Task: estimate the r²SCAN+rVV10 result for the band of the wag of CH2 bonded to two C (mixed with the wag of CH2 bonded to C and N; 2 modes per cell) at the reacting site after the step O-H* + SiMe3(NC4H8) → O-SiMe2(NC4H8)* + CH4 on amorphous SiO2 with 4.1 OH per nm² (1.5 nm² cell) (remark: such values missed their lab check in r2SCAN+rVV10; one small patch, and a learned potential made the glass; the product may have lower forms).
Answer: harmonic wavenumber of the band's lowest mode 1308 cm-1 and harmonic wavenumber of the band's highest mode 1337 cm-1

Task: estimate the r²SCAN+rVV10 result for the band of the bend of GeH bonded to three Ge (mixed with the Ge-B stretch of BH2 bonded to Ge; 7 modes per cell) at the reacting site after the step BH3(g) → BH2* + H* (at two bonded surface atoms (bare Ge and bare Ge)) on H/Ge(110) (H-capped everywhere but the reacting site) (1.4 nm² supercell) (remark: the product may have lower forms).
Answer: harmonic wavenumber of the band's lowest mode 560 cm-1 and harmonic wavenumber of the band's highest mode 589 cm-1